| formula | symmetry | case | functional | result |
|---|---|---|---|---|
| AlIn3P4 | P-43m | neutral P interstitial, 32-atom cell, from the pure elements | DFT (PBEsol) | E_f 2.8 eV |
| CuPt-ordered InGaP2 | R3m | (11-20) surface, 6.0 Å film | DFT (PBE) | electron affinity χ 4.8 eV |
| (010) ZnTiO3 surface | Pna21 | 5.1 Å slab | DFT (PBE) | surface formation energy 0.9 J m⁻² |
| Ga3Al3P4Sb2 | Pmm2 | Ge_{Al} center (next to 2 P and 2 Sb), Ge doping level: 16.7% | PBE+D3(BJ) | computed E_gap (HOMO-LUMO) 0.000 eV |